First-principles data

Crystal	Case	Functional	Remark	Result
α-cristobalite SiO2(101) with 4.9 single silanols per nm²	band of the antisymmetric Ta-O stretch of OH bonded to Ta (mixed with the bend of OH bonded to Ta; one mode per cell) at the reacting site before the step Ta-O-H* + HfCl4 → Ta-O-HfCl3* + HCl (earlier: TaCl5 binds at O-H and loses Cl as HCl, then H2O replaces the grafted group's Cl with OH, releasing HCl (four times)), 1.6 nm² cell	PBEsol	not checked against measurements; rough, from few k-points	per-cell infrared absorption intensity summed over x and y in the surface plane 120 km/mol
bare ruthenium (0001) substrate	band of the Mo-F stretch of F bonded to Mo and Ru (mixed with the skeletal bend at Mo bonded to five F and three Ru; skeletal bend at Ru bonded to F and 9 Ru; the lower in wavenumber of 2 such; one mode per cell) at the reacting site after the step MoF6 → MoF5* + F*, supercell cross-section 1.0 nm²	r2SCAN+rVV10	not checked against measurements; the product may have lower forms	infrared intensity per cell for polarization perpendicular to the surface 1.3 km/mol
a-InGaZnO4 terminated by OH at an areal density of 6.9 nm⁻²	band of the symmetric C-H stretch of CH3 bonded to C (one mode per cell) at the reacting site before the step O-H* + O-ZnEt* → (O)2Zn* + C2H6 (earlier: ZnEt2 binds at O-H and loses Et as C2H6), supercell cross-section 1.2 nm²	PBEsol	not checked against measurements; one small patch, and a learned potential made the glass; rough, from few k-points	per-cell infrared absorption intensity summed over x and y in the surface plane 44 km/mol
hydroxylated monoclinic HfO2(-111), with 2.3 terminal OH and 2.3 bridging OH per nm²	band of the O-H stretch of OH bonded to Hf (one mode per cell) at the reacting site before the step O-H* + TiCl4 → O-TiCl3* + HCl, 1.3 nm² cell	r2SCAN+rVV10	not checked against measurements	infrared intensity per cell for polarization perpendicular to the surface 13 km/mol
β-Si3N4(0001) with NH2 and NH coverages of 6.0 and 6.0 nm⁻²	band of the bend of NH bonded to two Si (the lower in wavenumber of 2 such; one mode per cell) at the reacting site before the step N-H* + Hf(NEtMe)4 → N-Hf(NEtMe)3* + HNEtMe, supercell cross-section 1.5 nm²	rev-vdW-DF2	not checked against measurements	infrared intensity per cell for polarization perpendicular to the surface 0.2 km/mol
Si(100)-(2×1), with one NH2 and one H on each dimer, and every NH2 on the same side of the row	band of the wag of NH2 bonded to Si (4 modes per cell) at the reacting site before the step N-H* + MoO2Cl2 → N-MoO2Cl* + HCl, 1.2 nm² cell	PBEsol	not checked against measurements	infrared intensity per cell for polarization perpendicular to the surface 190 km/mol
bare molybdenum (110) substrate	band of the skeletal bend at CH bonded to two C and two Mo (mixed with the skeletal bend at CH bonded to two C and Mo; the lower in wavenumber of 2 such; one mode per cell) at the reacting site after the step C5H5* → C5H4* + H* (earlier: Cp is adsorbed alone), supercell cross-section 1.1 nm²	PBEsol	not checked against measurements; the product may have lower forms	infrared intensity per cell for polarization perpendicular to the surface 0.0 km/mol
OH-terminated α-Al2O3(0001) with 15.3 bridging OH nm⁻²	band of the O-H stretch of weakly hydrogen-bonded OH bonded to two Al (the lower in wavenumber of 2 such; one mode per cell) at the reacting site after the step O-SiMe3* + Al2Me6 → O-Al2Me5* + SiMe4 (earlier: SiMe3(NMe2) binds at O-H and loses NMe2 as HNMe2), supercell cross-section 1.4 nm²	PBEsol	not checked against measurements; the product may have lower forms	infrared intensity per cell for polarization perpendicular to the surface 110 km/mol